the intermediate in the aqueous cleavage of the W-O bond of WO2(OH)-OWO2OH (a cluster model of WO3) by F⁻, 3 further explicit waters, etchant at 1 mol/L, a path on which the metal first binds the new group; at this point: with the bond whole and a new group other than water on the metal / ωB97M-V/SMD//B3LYP-D4 / Wiberg bond index of the W–O bond to the leaving group: 0.73 / central W atomic charge (IAO): 2.10 e / leaving O atom charge (IAO): -0.84 e / Wiberg bond order (WBO) of the new tungsten–fluorine bond: 0.58
intermediate 1 in the scission of the W-O bond of WO$_3$ (cluster model WO$_2$(OH)-OWO$_2$OH) by H$_3$PO$_4$ in an aqueous medium, 4 further explicit waters, etchant at 1 mol/L, a path on which the metal first binds the new group; at this point: with the bond whole and a new group other than water on the metal / ωB97M-V/SMD//B3LYP-D4 / Wiberg bond index of the W–O bond to the leaving group: 0.80 / central W atomic charge (IAO): 2.08 e / leaving O atom charge (IAO): -0.81 e